DFT results

BaPbCdO2Br2 in Cm / DFT-PBEsol / bulk modulus 35 GPa
Zr3PtAl3Ge2 in P-62m / PET-OMat-S (machine-learned potential) / bulk modulus 119 GPa
AuBa2O2F in #166 / DFT-r2SCAN / bulk modulus 47 GPa
ordered Ba0.5Sr0.5PdZn in #164 / DFT-PBEsol / bulk modulus 53 GPa
VAu3 in Pm-3m / DFT-HSE06 / bulk modulus 129 GPa
SnAuIn in #216 / DFT-HSE06 / bulk modulus 69 GPa
LaLuV2O8 in I-4m2 / DFT-PBEsol / bulk modulus 129 GPa
ReSSe in F-43m / DFT-PBEsol / bulk modulus 95 GPa
CuAgSb in #216 / PET-OMat-S (machine-learned potential) / bulk modulus 72 GPa
TaV2MoC4 in #25 / PET-OMAD-S (machine-learned potential) / bulk modulus 299 GPa
ordered AlP0.4As0.6 in #119 / DFT-r2SCAN / bulk modulus 82 GPa
CdNa2GeS4 in #121 / DFT-r2SCAN / bulk modulus 34 GPa
Ga3NiLa2 in #25 / DFT-PBEsol / bulk modulus 74 GPa
MgCu2SiSe2Te2 in #5 / DFT-PBEsol / bulk modulus 60 GPa
Al2GeSe in #122 / DFT-PBEsol / bulk modulus 60 GPa
Cu2ScLuO4 in #164 / DFT-PBEsol / bulk modulus 140 GPa
AgCuPbGeS3Se in #1 / DFT-PBEsol / bulk modulus 35 GPa
WCd2MgN4 in #121 / PET-MAD-S 1.6 (machine-learned potential) / bulk modulus 120 GPa
BeMgCd2Te4 in P-42m / DFT-PBEsol / bulk modulus 44 GPa
GaAu3Sr2 in #25 / DFT-r2SCAN / bulk modulus 56 GPa
Pt3PdNi4 in #139 / DFT-PBEsol / bulk modulus 241 GPa
Zn2Hg4S3Se3 in #156 / DFT-r2SCAN / bulk modulus 57 GPa
AgPd4Y in #216 / DFT-PBEsol / bulk modulus 149 GPa
AgW4 in #139 / DFT-PBEsol / bulk modulus 251 GPa
NiCaSi2 in #194 / DFT-PBEsol / bulk modulus 89 GPa
Pt2RhRu in #123 / DFT-r2SCAN / bulk modulus 292 GPa
Al2S2Se in #109 / DFT-PBEsol / bulk modulus 29 GPa
CuBa2S3 in #71 / DFT-HSE06 / bulk modulus 48 GPa
Y2Pt3Si in R-3m / PET-OMat-S (machine-learned potential) / bulk modulus 145 GPa
Y3NbO7 in Cmcm / DFT-HSE06 / bulk modulus 150 GPa
ZnPSeS2 in #12 / PET-OMAD-S+D3(BJ) (machine-learned potential) / bulk modulus 43 GPa
ZnSiO3 in R32 / DFT-PBEsol / bulk modulus 230 GPa; vs expt.: ZnSiO3 (ilmenite): bulk modulus 216 GPa (K' assumed 4, static compression XRD)